| compound | space group | case | method | result |
|---|---|---|---|---|
| ClINa2 | Amm2 | - | PW91 | electron effective mass 0.38 electron masses |
| half-Heusler TiCoSb | F-43m | -3% biaxial strain in the (111) plane, other dimensions held | PET-OMAD-S (machine-learned potential) | energy relative to the unstrained cell 31.70 meV/atom; mean in-plane stress, positive in tension -11.11 GPa |